{"compound": "Pb2SeTe", "space_group": "R-3m", "system": "+1.5% biaxial strain in the (0001) plane", "method": "DFT (r2SCAN)", "out-of-plane strain normal to (0001) [%]": -1.552}
{"compound": "Ga2NAs", "space_group": "P3m1", "system": "+0.5% isotropic strain within the (0001) plane", "method": "DFT (r2SCAN)", "out-of-plane strain normal to (0001) [%]": -0.232}